Computed values

Be2Zn7As6 (P-1) (temperature: 300) was studied in Boltzmann equation in the hybrid HSE06, where its average frequency-normalised phonon broadening at room temperature at the HSE06 level equals 10.0 %. Within Boltzmann equation in the hybrid HSE06, RuOsIr4Zn2Ga4Ge4 (Pnn2) (temperature: 300) is found to have an average frequency-normalised phonon broadening at room temperature at the HSE06 level of 2.5 % and a κ_C/(κ_P + κ_C) at room temperature (phonon BTE, HSE06) of 23.64 %. RbAg3Sc2Te5 (Cmcm) (temperature: 300) was studied in Boltzmann equation in the hybrid HSE06, where its average frequency-normalised phonon broadening at room temperature at the HSE06 level equals 10.0 %. Within Boltzmann equation in the hybrid HSE06, VO2 (vanadium dioxide) (I4/m) (temperature: 300) is found to have an average frequency-normalised phonon broadening at room temperature at the HSE06 level of 2.4 % and a κ_C/(κ_P + κ_C) at room temperature (phonon BTE, HSE06) of 3.72 %. Within Boltzmann equation in the hybrid HSE06, Sr3Ir2O8 (P-6) (temperature: 300) is found to have an average frequency-normalised phonon broadening at room temperature at the HSE06 level of 1.4 % and a κ_C/(κ_P + κ_C) at room temperature (phonon BTE, HSE06) of 7.51 %. Within Boltzmann equation in the hybrid HSE06, alpha-CuMoO4 (P-1) (temperature: 300) is found to have an average frequency-normalised phonon broadening at room temperature at the HSE06 level of 4.4 % and a fraction of the lattice thermal conductivity due to wave-like tunneling at room temperature with the HSE06 hybrid functional of 35 %. Within Boltzmann equation in the hybrid HSE06, GaTi3Ge3TaO16 (Cmmm) (temperature: 300) is found to have an average frequency-normalised phonon broadening at room temperature at the HSE06 level of 2.8 %. Within Boltzmann equation in the hybrid HSE06, Mg4CuAg3Sb4 (I-4m2) (temperature: 300) is found to have an average frequency-normalised phonon broadening at room temperature at the HSE06 level of 5.5 % and a fraction of the lattice thermal conductivity due to wave-like tunneling at room temperature with the HSE06 hybrid functional of 36 %. Within Boltzmann equation in the hybrid HSE06, Cu3PdO4 (Cmmm) (temperature: 300) is found to have an average frequency-normalised phonon broadening at room temperature at the HSE06 level of 0.6 % and a κ_C/(κ_P + κ_C) at room temperature (phonon BTE, HSE06) of 0.36 %. Within Boltzmann equation in the hybrid HSE06, BaNiO3 (P63cm) (temperature: 300) is found to have an average frequency-normalised phonon broadening at room temperature at the HSE06 level of 1.4 % and a κ_C/(κ_P + κ_C) at room temperature (phonon BTE, HSE06) of 6.43 %.